InGaZnO₄ quenched into the amorphous state at 270 K ps⁻¹, In atom (bonded to 5 O and 1 H; to 6 O without the defect; 1.98 Å from the defect) at an O vacancy holding two H (charge 0; as two H on metals; the missing O was bonded to 2 In and 2 Ga; nearest metals Ga at 1.8 Å, In at 2.1 Å, Ga at 2.4 Å, In at 2.5 Å and In at 3.6 Å) | DFT (r2SCAN) (remark: not checked against measurements; a learned potential made the glass; with the core hole its sign may differ) | initial-state In 1s binding energy relative to the average for indium in the defect-free film 0.08 eV | initial-state In 1s core-level shift (CLS) from the same atom's binding energy in the pristine structure 0.54 eV